crystal  symmetry  case  theory  result
BaCaTi2O6  Pmm2  +1.2% biaxial strain in the (100) plane  evGW@r2SCAN  calculated smallest direct gap 5.504 eV
Mg$_{2}$CdZnTe$_{4}$  Cm  -1.5% strain applied along the [001] axis  HSE06  calculated smallest direct gap 2.281 eV; directionally averaged hole effective mass (harmonic mean) 0.387 mₑ
C$_{2}$N$_{2}$S$_{2}$Se  Pnma  -  evGW0@PBEsol  calculated smallest direct gap 4.585 eV
Sc$_{2}$SnGeSb$_{2}$Te$_{8}$  Pm  -  rev-vdW-DF2  calculated smallest direct gap 0.466 eV
HfSn$_{2}$TiS$_{8}$  C2/m  +1.2% (001) biaxial strain  HSE06  calculated smallest direct gap 0.918 eV; strain energy per atom 1.810 meV atom⁻¹; ⟨σ$_{∥}$⟩ (tension positive) 1.234 GPa
C$_{6}$H$_{5}$ClN$_{2}$O$_{2}$  Pc  pressurized to 2 GPa  rev-vdW-DF2  calculated smallest direct gap 1.488 eV
Ag$_{2}$CdSnTe$_{4}$  I$\bar{4}$2m  -2% strain applied along the [001] axis  HSE06  calculated smallest direct gap 0.576 eV; median energy of optical transitions 3.762 eV
MgGa$_{2}$GeO$_{6}$  R3  same cell size and shape as MgGa$_{2}$SnO$_{6}$  HSE06  calculated smallest direct gap 4.259 eV; median energy of optical transitions 11.26 eV